DFT results

isolated slab of 6 cation layers cleaved from bulk rutile TiO2 (P42/mnm) along the (100) plane, double-sided adsorption, 3 H2O per side per (2×2) cell of 54 Å²
functional: PBEsol on r2SCAN+rVV10 geometries
remark: not checked against measurements; sensitive to the arrangement of H
magnitude of the vacuum-level offset between the two faces: 0.00 eV

gas-phase reaction GaMe2(NiPr2) → GaMe2 + NiPr2
functional: r2SCAN-D4//PBE0-D3(BJ)
remark: not checked against measurements
bond dissociation energy at 298 K (as an enthalpy): 300.5 kJ/mol

wurtzite Al0.67Sc0.33N with Y on 16.7% of the cation sites, stress-free, one quasi-random Al24Sc16Y8N48 cell
functional: DFT (PBEsol)
ε⊥(0) relative to c at fixed strain: 11.22
clamped static relative permittivity along the c axis: 17.21

a free-standing (11-20) film of 10 cation layers cut from wurtzite (P63mc) ZnO, with 3 HF taken up on each face per 29 Å² cell
functional: r2SCAN+rVV10
remark: not checked against measurements; sensitive to the arrangement of H; the k-mesh can miss a band edge
electron affinity measured from the bulk EC to the mean of the two surface vacuum levels: 5.63 eV

CuAu-I ordered InGaAs2 in #115, As_Ga, In and Ga in alternate (001) planes (the real alloy is mostly random), charge +2, atom: Ga with 4 As at 2.46 to 2.56 Å, 4.2 Å from the defect
functional: r2SCAN meta-GGA
ground-state partial charge on gallium from Bader analysis: 0.68 e
change in Ga Bader charge relative to the perfect crystal: 0.00 e

amorphous SiO2 surface with an OH density of 4.1 nm⁻², reaction [C4H10O2Si]H* + HfCl4 → [C4H10O2Si]HfCl3* + HCl at a full inhibitor layer of butyltrihydroxysilane (bound by Si(nBu)(OH)3 + H* → SiC4H11O2* + H2O; 2.8 per nm²), less one molecule per cell,, cell footprint 1.45 nm²
functional: r2SCAN+rVV10
remark: not checked against measurements; one patch of a glass that a learned potential made; the slab has a lower form
TS energy relative to separated reactants: -0.93 eV
activation energy Ea referenced to the adsorbed state: 0.73 eV
reaction energy from the separated reactants to the adsorbed products: -1.02 eV
net reaction energy with reactants and products at infinite separation: -0.66 eV

Ga2O3 in the amorphous state, Ga atom (bonded to 5 O; 3.49 Å from the defect) at an O vacancy (charge 0; the missing O was bonded to 3 Ga; nearest metals Ga at 1.5 Å, Ga at 1.7 Å, Ga at 2.2 Å, Ga at 3.3 Å and Ga at 3.5 Å)
functional: LAK on r2SCAN geometries
remark: such values missed their lab check; a learned potential made the glass
⁷¹Ga quadrupolar coupling constant C_Q: -13.6 MHz

α-aluminum(III) oxide, As_Al, charge -3, spin 1/2, about C1 symmetry, nucleus: Al with 6 O at 1.85 to 2.02 Å, 2.67 Å from the atom with the most spin
functional: DD-PBE0 on HSE06 geometries
remark: this charge is never the stable one
∫(ρ↑ − ρ↓) dV over the atom's Voronoi cell: 0.052 electrons

zircon-type hafnium(IV) silicate, Vac_Si, total magnetic moment 2 μB for q = -2 and 1 μB for q = -3
functional: HSE06 hybrid DFT
remark: one charge is never the lowest (negative U); the spin is unsure
ΔQ (-2/-3): 4.65 amu^½ Å
maximum atomic displacement between charge states -2 and -3: 0.27 Å

NiSi in Pnma, 0.2 at.% excess Si
functional: PBEsol + transition-state theory with r2SCAN vibrations
remark: the same calculation in r2SCAN missed its lab check on diffusion in compounds; a lower path may exist
Arrhenius activation energy of the a-axis net-transport diffusion coefficient (not the tracer one) of Ni at 300 °C: 2.15 eV
log₁₀(Da / cm² s⁻¹) for net Ni transport at 100 °C (non-tracer): -33.4
log₁₀(Da / cm² s⁻¹) for net Ni transport at 300 °C (non-tracer): -23.1
log₁₀(Da / cm² s⁻¹) for net Ni transport at 400 °C (non-tracer): -20.3

amorphous mixed oxide of indium, gallium and zinc in the atomic proportions 1:4:1, O atom (bonded to 2 In and 1 Ga; to 2 In and 2 Ga without the defect; 2.75 Å from the defect) at interstitial H (charge -1; as H on metal; nearest metals Ga at 1.6 Å, Ga at 2.9 Å, Ga at 3.1 Å, In at 3.2 Å and In at 3.2 Å)
functional: r2SCAN meta-GGA
remark: not checked against measurements; a learned potential made the glass; usually not the lowest form at this charge; includes a lasting rearrangement of the glass; without the cell's charged background, about 0.2 eV higher per unit of positive charge; with the core hole its sign may differ
initial-state contribution to the O 1s binding energy shift from the average over O atoms in the defect-free film: -0.14 eV
ΔEB(O 1s, initial state) with respect to the same site in the defect-free cell: -0.49 eV

CCHCC(ads) on IrAl(110) with Al/Ir termination
functional: rev-vdW-DF2
remark: this method missed its lab check
formation energy referenced to gas-phase CH4 and H2: 6.56 eV